Computed values

When Cl at a vacancy of Cu near Cu on Al's site in Cu$_{2}$Al$_{3}$ (P$\bar{3}$m1) (replacing one 1a Al atom) is calculated with DFT (r2SCAN), the distance from the Cl defect atom to the nearest Cu site of the perfect lattice is 1.01 Å.